hexagonal CaLaYCu6 (P6/mmm, No. 191)
functional: PET-OMat-S (machine-learned potential)
shear modulus (Hill average): 19.12 GPa
Young's modulus (Hill average): 52.18 GPa
elastic constant C11: 106.4 GPa
elastic constant C12: 75.50 GPa
elastic constant C13: 44.68 GPa
elastic constant C33: 68.51 GPa